[r2SCAN] Ti3Cu3O (Fd-3m), Fe substituting for Cu (6-fold site), 1 in 12: lattice constant a = 11.17 Å, mean distance from the doped site to its 6 nearest neighbours = 2.442 Å, change in volume per atom = 0.528 %